DFT results

Calculations on a C atom (bonded to 3 H and N; one of 3 alike) of intact adsorbed NMe3 on pristine p(2×2)-reconstructed Ge(100) with buckled dimers (coverage = 0.78/nm2) with HSE06 ΔSCF on r2SCAN+rVV10 geometries (remark: not checked against measurements) yield a core-level C 1s binding-energy shift (relative to C bonded to 3 H and N in gaseous NMe3) of -0.34 eV. Calculations on a C atom (bonded to 3 H and N; one of 4 alike) of intact adsorbed SiMe2(NMe2)2 on clean (0001)-oriented α-Al2O3 surface (coverage = 0.73/nm2) with PBEsol ΔSCF on r2SCAN+rVV10 geometries (remark: not checked against measurements; at best metastable, as a reacted form is lower) yield a core-level C 1s binding-energy shift (relative to C bonded to 3 H and N in gaseous SiMe2(NMe2)2) of 0.33 eV.